Simulation summary

At the r²SCAN level, MnCr2S4 (space group C2/m) shows a 3d-projected electron count per Mn site in the occupied bands of 5.3, a manganese 3d band centre (filled states only, valence band top at zero) of -3.27 eV, a 3d-projected electron count per Cr site in the occupied bands of 4.7, a chromium 3d band centre (filled states only, valence band top at zero) of -2.70 eV, a 3p-projected electron count per S site in the occupied bands of 4.8 and a sulfur 3p band centre (filled states only, valence band top at zero) of -3.64 eV.
According to r²SCAN, La2PdSi (space group P2_1/m, #11) has a 3p-projected electron count per Si site in the occupied bands of 3.0 and a centre of gravity of the occupied Si 3p states with respect to the Fermi energy of -1.95 eV.
At the r2SCAN+U level, FeO10Si4Sr (space group P4/ncc, #130) shows a 3d-projected electron count per Fe site in the occupied bands of 6.1, an iron 3d band centre (filled states only, valence band top at zero) of -3.21 eV, a 3p-projected electron count per Si site in the occupied bands of 0.9, a silicon 3p band centre (filled states only, valence band top at zero) of -6.39 eV, a 2p-projected electron count per O site in the occupied bands of 5.2 and an oxygen 2p band centre (filled states only, valence band top at zero) of -4.41 eV.
At the r²SCAN level, Ce2Ir3Si5 (space group Ibam, #72) shows a 3p-projected electron count per Si site in the occupied bands of 2.7 and a centre of gravity of the occupied Si 3p states with respect to the Fermi energy of -4.03 eV.
According to r²SCAN, Ba2CeO6Pb (space group P2_1/c, #14) has a 5d-projected electron count per Ce site in the occupied bands of 1.6, a cerium 5d band centre (filled states only, valence band top at zero) of -2.28 eV, a 4f-projected electron count per Ce site in the occupied bands of 0.9, a cerium 4f band centre (filled states only, valence band top at zero) of -1.04 eV, a 2p-projected electron count per O site in the occupied bands of 5.0 and an oxygen 2p band centre (filled states only, valence band top at zero) of -1.42 eV.
According to r2SCAN+rVV10, C12H28B10Si2 (space group C2/m, #12) has a 3p-projected electron count per Si site in the occupied bands of 1.9, a silicon 3p band centre (filled states only, valence band top at zero) of -3.92 eV, a 2p-projected electron count per B site in the occupied bands of 2.3, a boron 2p band centre (filled states only, valence band top at zero) of -3.90 eV, a 2p-projected electron count per C site in the occupied bands of 3.4 and a carbon 2p band centre (filled states only, valence band top at zero) of -3.24 eV.
At the r²SCAN level, Y3Cu4In7 (space group C2/m) shows a 4d-projected electron count per Y site in the occupied bands of 2.1, a centre of gravity of the occupied Y 4d states with respect to the Fermi energy of -2.14 eV, a 3d-projected electron count per Cu site in the occupied bands of 9.7, a centre of gravity of the occupied Cu 3d states with respect to the Fermi energy of -3.05 eV, a 5s-projected electron count per In site in the occupied bands of 1.1 and a centre of gravity of the occupied In 5s states with respect to the Fermi energy of -6.03 eV.
At the r²SCAN level, Ag4Au5Ga (space group P-1, #2) shows a 4d-projected electron count per Ag site in the occupied bands of 9.9, a centre of gravity of the occupied Ag 4d states with respect to the Fermi energy of -4.74 eV, a 5d-projected electron count per Au site in the occupied bands of 9.7, a centre of gravity of the occupied Au 5d states with respect to the Fermi energy of -4.51 eV, a 4s-projected electron count per Ga site in the occupied bands of 1.5 and a centre of gravity of the occupied Ga 4s states with respect to the Fermi energy of -6.41 eV.
According to r2SCAN+rVV10, BiInSr (space group Pnma, #62) has a 5s-projected electron count per In site in the occupied bands of 1.2, a centre of gravity of the occupied In 5s states with respect to the Fermi energy of -6.15 eV, a 5p-projected electron count per In site in the occupied bands of 2.2, a 6s-projected electron count per Bi site in the occupied bands of 1.7, a centre of gravity of the occupied Bi 6s states with respect to the Fermi energy of -11.11 eV and a 6p-projected electron count per Bi site in the occupied bands of 4.2.
According to r²SCAN, Al6Ga12Sn (space group R-3m, #166) has a 5s-projected electron count per Sn site in the occupied bands of 1.3, a centre of gravity of the occupied Sn 5s states with respect to the Fermi energy of -6.96 eV, a 5p-projected electron count per Sn site in the occupied bands of 2.4 and a centre of gravity of the occupied Sn 5p states with respect to the Fermi energy of -2.91 eV.
According to r²SCAN, Co2GaY6 (space group Immm, #71) has a 4p-projected electron count per Ga site in the occupied bands of 2.6 and a centre of gravity of the occupied Ga 4p states with respect to the Fermi energy of -1.63 eV.
According to r²SCAN, Fe3Ni (space group P4/mmm, #123) has a 3d-projected electron count per Fe site in the occupied bands of 6.7, a centre of gravity of the occupied Fe 3d states with respect to the Fermi energy of -2.91 eV, a 3d-projected electron count per Ni site in the occupied bands of 8.7 and a centre of gravity of the occupied Ni 3d states with respect to the Fermi energy of -2.97 eV.
According to r²SCAN, GaMnRuTi (space group F-43m, #216) has a 4s-projected electron count per Ga site in the occupied bands of 1.2, a centre of gravity of the occupied Ga 4s states with respect to the Fermi energy of -7.74 eV, a 4p-projected electron count per Ga site in the occupied bands of 2.6 and a centre of gravity of the occupied Ga 4p states with respect to the Fermi energy of -3.63 eV.
At the r²SCAN level, Al7AuLa2 (space group P-4m2, #115) shows a 5d-projected electron count per La site in the occupied bands of 2.3, a centre of gravity of the occupied La 5d states with respect to the Fermi energy of -2.47 eV, a 4f-projected electron count per La site in the occupied bands of 0.2, a centre of gravity of the occupied La 4f states with respect to the Fermi energy of -1.69 eV, a 5d-projected electron count per Au site in the occupied bands of 9.5 and a centre of gravity of the occupied Au 5d states with respect to the Fermi energy of -5.61 eV.
At the r2SCAN+rVV10 level, RbLi2SbI6 (space group R-3) shows a 4p-projected electron count per Rb site in the occupied bands of 6.0, a rubidium 4p band centre (filled states only, valence band top at zero) of -10.34 eV, a 5s-projected electron count per Sb site in the occupied bands of 2.0, an antimony 5s band centre (filled states only, valence band top at zero) of -7.90 eV, a 5p-projected electron count per Sb site in the occupied bands of 2.4 and a 5p-projected electron count per I site in the occupied bands of 5.5.
According to r2SCAN+rVV10, C5H5CuN4 (space group Pca2_1, #29) has a 1s-projected electron count per H site in the occupied bands of 0.5 and a hydrogen 1s band centre (filled states only, valence band top at zero) of -7.52 eV.